First-principles data

crystal & case & theory & shortest bond from adsorbate C to surface Co [Å] & shortest bond from adsorbate C to surface Al [Å] & C-H bond length within the adsorbate [Å] \\
\hline
CH on Al/Co-terminated CoAl(110) with 4.4 preadsorbed CO per nm² & 0.91 nm² cell & rev-vdW-DF2 & 1.83 & 2.34 & 1.10 \\